DFT results

Al2GaPAs2 (Immm), at 2 GPa by r2SCAN → density of states N(E) averaged over approximately E$_{F}$ ± 0.2 eV 0.357 states/eV per atom
CrBrCl (P4/nmm, no. 129) by PBE → density of states N(E) averaged over approximately E$_{F}$ ± 0.2 eV 1.403 states/eV per atom, spin polarisation near the Fermi level 100 %, maximum spin magnetic moment on a single atom 3.779 μ_B
osbornite (titanium nitride), uniaxial strain ε = -0.5% along [110] by PBEsol → density of states N(E) averaged over approximately E$_{F}$ ± 0.2 eV 0.402 states/eV per atom, mean magnitude of the group velocity on the Fermi surface 7.319 10⁵ m/s, energy difference ΔE with respect to the unstrained lattice 0.330 meV per atom, uniaxial stress σ (positive in tension) -2.248 GPa
Sr$_{2}$CrGeO$_{6}$ (Fm$\bar{3}$m, no. 225) by LDA → density of states N(E) averaged over approximately E$_{F}$ ± 0.2 eV 0.370 states/eV per atom, spin polarisation near the Fermi level 100 %, maximum spin magnetic moment on a single atom 1.879 μ_B